Calculated properties

At the a collision-limit estimate on r²SCAN-D4//PBE0-D3(BJ) with Lindemann falloff level, the gas-phase reaction Ta((CH3)3CN)(N(CH3)2)3 → Ta((CH3)3CN)(N(CH3)2)2 + N(CH3)2 (remark: not checked against measurements) shows a decadic logarithm of the maximum rate coefficient in s⁻¹ at 300 °C in 100 Pa of N$_{2}$ of -11.6.
According to a collision-limit estimate on ωB97M(2)//PBE0-D3(BJ) with Lindemann falloff, the gas-phase reaction AlBrI2 → AlI2 + Br (remark: not checked against measurements) has a decadic logarithm of the maximum rate coefficient in s⁻¹ at 300 °C in 100 Pa of N$_{2}$ of -22.7.
According to a collision-limit estimate on ωB97M-V//PBE0-D3(BJ) with Lindemann falloff, the gas-phase reaction BH2OC(CF3)(CHC(CF3)(O)) → BHOC(CF3)(CHC(CF3)(O)) + H (remark: not checked against measurements) has a decadic logarithm of the maximum rate coefficient in s⁻¹ at 300 °C in 100 Pa of N$_{2}$ of -0.6.
According to a collision-limit estimate on CCSD(T)//PBE0-D3(BJ) with Lindemann falloff, the gas-phase reaction CF3CHO → CF3CO + H (remark: not checked against measurements) has a decadic logarithm of the maximum rate coefficient in s⁻¹ at 300 °C in 100 Pa of N$_{2}$ of -18.3.